DFT results

PBE+D3(BJ) run on sphalerite zinc telluride, (001) biaxial strain, ε∥ = +3%, ε⊥ = 0 (remark: doubtful) finished: orientationally averaged electronic relative permittivity εr,∞ = 9.161; vs experimental value: unstrained ZnTe (F-43m): electronic permittivity 7.3 (optical dielectric constant)
PET-OMat-S (machine-learned potential) run on Mg3Cd5Se2Te6 (R3m) finished: B0 = 36 GPa